DFT results

Q: What does r²SCAN+rVV10 give for melt-quenched amorphous Sn0.5Zn0.34Al0.16O1.58 (remark: a learned potential made the glass)?
A: The specific heat capacity in the harmonic approximation at 500 K is 0.514 J/(g K) and the specific heat capacity in the harmonic approximation at 600 K is 0.532 J/(g K).

Task: estimate the r²SCAN+rVV10 result for melt-quenched amorphous Ge0.2Sb0.22Te0.27Se0.31 (remark: a learned potential made the glass).
Answer: specific heat capacity in the harmonic approximation at 100 K 0.193 J/(g K), specific heat capacity in the harmonic approximation at 150 K 0.219 J/(g K), specific heat capacity in the harmonic approximation at 200 K 0.231 J/(g K), specific heat capacity in the harmonic approximation at 250 K 0.237 J/(g K), specific heat capacity in the harmonic approximation at 300 K 0.240 J/(g K) and specific heat capacity in the harmonic approximation at 400 K 0.244 J/(g K)

Task: estimate the r²SCAN+rVV10 result for amorphous Si oxynitride with 21% N (remark: a learned potential made the glass).
Answer: specific heat capacity in the harmonic approximation at 100 K 0.235 J/(g K), specific heat capacity in the harmonic approximation at 150 K 0.385 J/(g K), specific heat capacity in the harmonic approximation at 200 K 0.516 J/(g K), specific heat capacity in the harmonic approximation at 250 K 0.628 J/(g K), specific heat capacity in the harmonic approximation at 300 K 0.722 J/(g K) and specific heat capacity in the harmonic approximation at 400 K 0.868 J/(g K)

Q: What does r²SCAN+rVV10 give for melt-quenched amorphous SiCaOxNy (Si:Ca = 63:37, O:N = 60:40) (remark: a learned potential made the glass)?
A: The specific heat capacity in the harmonic approximation at 100 K is 0.257 J/(g K), the specific heat capacity in the harmonic approximation at 150 K is 0.407 J/(g K), the specific heat capacity in the harmonic approximation at 200 K is 0.531 J/(g K), the specific heat capacity in the harmonic approximation at 250 K is 0.631 J/(g K), the specific heat capacity in the harmonic approximation at 300 K is 0.712 J/(g K) and the specific heat capacity in the harmonic approximation at 400 K is 0.830 J/(g K).

Q: What does r²SCAN+rVV10 give for amorphous Sc37Hf35Zr28 oxynitride with 12% N (remark: a learned potential made the glass)?
A: The specific heat capacity in the harmonic approximation at 500 K is 0.460 J/(g K) and the specific heat capacity in the harmonic approximation at 600 K is 0.475 J/(g K).

Task: estimate the r²SCAN+rVV10 result for melt-quenched amorphous SiYOxNy (Si:Y = 69:31, O:N = 50:50) (remark: a learned potential made the glass).
Answer: specific heat capacity in the harmonic approximation at 100 K 0.196 J/(g K), specific heat capacity in the harmonic approximation at 150 K 0.313 J/(g K), specific heat capacity in the harmonic approximation at 200 K 0.413 J/(g K), specific heat capacity in the harmonic approximation at 250 K 0.496 J/(g K), specific heat capacity in the harmonic approximation at 300 K 0.563 J/(g K) and specific heat capacity in the harmonic approximation at 400 K 0.663 J/(g K)

Task: estimate the r²SCAN+rVV10 result for amorphous B52Si22Al16Zn10 oxide (remark: a learned potential made the glass).
Answer: specific heat capacity in the harmonic approximation at 100 K 0.291 J/(g K), specific heat capacity in the harmonic approximation at 150 K 0.437 J/(g K), specific heat capacity in the harmonic approximation at 200 K 0.563 J/(g K), specific heat capacity in the harmonic approximation at 250 K 0.671 J/(g K), specific heat capacity in the harmonic approximation at 300 K 0.764 J/(g K) and specific heat capacity in the harmonic approximation at 400 K 0.909 J/(g K)

Task: estimate the r²SCAN+rVV10 result for amorphous La61Hf39 oxide (remark: a learned potential made the glass).
Answer: specific heat capacity in the harmonic approximation at 500 K 0.342 J/(g K) and specific heat capacity in the harmonic approximation at 600 K 0.350 J/(g K)

Q: What does r2SCAN meta-GGA give for a-Zr0.67Ni0.26Al0.07 (remark: a learned potential made the glass)?
A: The specific heat capacity in the harmonic approximation at 500 K is 0.313 J/(g K) and the specific heat capacity in the harmonic approximation at 600 K is 0.315 J/(g K).

Task: estimate the r²SCAN+rVV10 result for melt-quenched amorphous Al0.67Si0.16Ba0.12Sr0.05O1.495 (remark: a learned potential made the glass).
Answer: specific heat capacity in the harmonic approximation at 100 K 0.225 J/(g K), specific heat capacity in the harmonic approximation at 150 K 0.350 J/(g K), specific heat capacity in the harmonic approximation at 200 K 0.456 J/(g K), specific heat capacity in the harmonic approximation at 250 K 0.543 J/(g K), specific heat capacity in the harmonic approximation at 300 K 0.613 J/(g K) and specific heat capacity in the harmonic approximation at 400 K 0.711 J/(g K)

Task: estimate the r2SCAN meta-GGA result for melt-quenched amorphous Co0.41Fe0.15B0.24P0.2 (remark: a learned potential made the glass).
Answer: specific heat capacity in the harmonic approximation at 500 K 0.560 J/(g K) and specific heat capacity in the harmonic approximation at 600 K 0.573 J/(g K)

Q: What does r2SCAN meta-GGA give for amorphous Co84Ta16 (remark: a learned potential made the glass; some cells are partly ordered)?
A: The specific heat capacity in the harmonic approximation at 100 K is 0.185 J/(g K), the specific heat capacity in the harmonic approximation at 150 K is 0.242 J/(g K), the specific heat capacity in the harmonic approximation at 200 K is 0.271 J/(g K), the specific heat capacity in the harmonic approximation at 250 K is 0.286 J/(g K), the specific heat capacity in the harmonic approximation at 300 K is 0.295 J/(g K) and the specific heat capacity in the harmonic approximation at 400 K is 0.305 J/(g K).